First-principles data

Q: What does DFT-PBEsol give for Zn5STe4 (Imm2)?
A: The electron effective mass is 0.10 m₀.